crystal & system & method & remark & E_sol(Sm), bixbyite Sm2O3 consumed, monoclinic ZrO2 released [eV per Sm] & magnitude of the doping-induced change in the vacuum-level step [eV] \\
\hline
a free-standing (-111) film of 6 cation layers cut from monoclinic (P21/c) ZrO2 & bare, doped with 2 Sm for Zr and 1 O vacancy per 44 Å² cell, dopants in the middle layers & LDA on r2SCAN+rVV10 geometries & not checked against measurements & 0.609 & 0.47 \\